formula & symmetry & case & theory & remark & result \\
\hline
Mg6AgAl & I4/mmm & - & LDA & - & average DOS within approximately ±0.2 eV of the Fermi level 0.361 states/eV per atom \\
MgGa2SeSTe2 & P1 & - & r²SCAN & - & directional harmonic mean hole mass ⟨1/m$_h$*⟩⁻¹ 0.803 mₑ; G$_H$ 18.85 GPa; isotropic Young's modulus in the Voigt–Reuss–Hill (VRH) scheme 47.88 GPa; energy of mixing ΔE$_{mix}$ (reference states: MgGa$_2$Se$_2$Te$_2$ and MgGa$_2$S$_2$Te$_2$, both in space group P1) 0.971 meV/atom; VRH Poisson's ratio 0.270; polycrystalline longitudinal elastic wave velocity v$_l$ 3.662 km/s \\
Ba$_2$CaS$_3$SeSr & Pm & - & GGA-PBEsol & doubtful & electron effective mass 0.42 mₑ \\
Cd$_3$O$_7$Zn$_4$ & R3m & neutral antisite Zn on the Cd sublattice (ZnCd) (site 1 of 3), 42 atoms per supercell, pure elements as reference & r²SCAN & - & formation energy -1.08 eV \\